Calculated properties

- cubic Cu (Fm-3m), brittle cleavage on a (111) plane containing an interstitial hydrogen layer, 6.03 H per nm² or 1 per 3 primitive cells of the plane, neutral cell, cut between atomic planes 2.06 Å apart: r2SCAN (remark: not checked against measurements) relaxed work of separation W_sep (both surfaces combined) 2.41 J/m2
- cubic Rh (Fm-3m), cleavage along a (111) plane doped with Ge at Rh sites, 4.0 Ge per nm² or 1 per 4 primitive cells of the plane, neutral cell, cut between atomic planes 2.19 Å apart: PBEsol on rescaled r2SCAN geometries (remark: not checked against measurements) relaxed work of separation W_sep (both surfaces combined) 4.35 J/m2
- hexagonal Co (P63/mmc), cleavage along a (0001) plane doped with Fe at Co sites, 4.78 Fe per nm² or 1 per 4 primitive cells of the plane, neutral cell, cut between atomic planes 1.98 Å apart: r2SCAN on rescaled PBEsol geometries (remark: not checked against measurements) relaxed work of separation W_sep (both surfaces combined) 4.43 J/m2
- cubic Al (Fm-3m), cleavage along a (111) plane doped with Ga at Al sites, 3.63 Ga per nm² or 1 per 4 primitive cells of the plane, neutral cell, cut between atomic planes 2.30 Å apart: r2SCAN (remark: not checked against measurements) relaxed work of separation W_sep (both surfaces combined) 1.737 J/m2
- RuSi (Pm-3m), cleavage on the (100) plane, with a stepped cut in a cell of 4.12 × 4.12 Å: r2SCAN+rVV10 on r2SCAN geometries (remark: not checked against measurements; r2SCAN probably overstates the clean faces' magnetism) ideal work of separation to form two relaxed surfaces in the most favorable configuration found with r2SCAN 4.42 J/m2